DFT results

WMg₃O₆ (No. 148)
functional: HSE06 hybrid DFT
volume: 11 Å^3/atom